{"compound": "AsP", "space_group": "P-3m1", "system": "at 6 GPa", "method": "HSE06+D3(BJ)", "lowest zone-center optical phonon frequency (negative if imaginary) [1/cm]": 76.16}
{"compound": "MnPd8", "space_group": "I4/mmm, no. 139", "method": "PBEsol", "lowest zone-center optical phonon frequency (negative if imaginary) [1/cm]": 122.0}
{"compound": "Sn5S2Se2Te", "space_group": "R3m, no. 160", "method": "PBEsol", "lowest zone-center optical phonon frequency (negative if imaginary) [1/cm]": 15.96}
{"compound": "ZrPtO4", "space_group": "I41md, no. 109", "system": "lattice fixed to that of TiPtO4", "method": "PBEsol", "lowest zone-center optical phonon frequency (negative if imaginary) [1/cm]": -149.9}
{"compound": "RbNaZnF6", "space_group": "P312, no. 149", "method": "PBEsol", "remark": "doubtful: a missing or small moment may come from starting with too little spin, or none", "lowest zone-center optical phonon frequency (negative if imaginary) [1/cm]": 29.88}
{"compound": "W5Ag", "space_group": "Cmmm", "system": "-2% biaxial strain in the (001) plane", "method": "MACE-MPA-0 (machine-learned potential)", "lowest zone-center optical phonon frequency (negative if imaginary) [1/cm]": 64.82}
{"compound": "CuAlF6", "space_group": "R-3, no. 148", "method": "PBEsol", "lowest zone-center optical phonon frequency (negative if imaginary) [1/cm]": 148.4}
{"compound": "Ti4Ni4In2SbAs", "space_group": "I-4, no. 82", "method": "PET-OMat-S+D3(BJ) (machine-learned potential)", "lowest zone-center optical phonon frequency (negative if imaginary) [1/cm]": 105.2}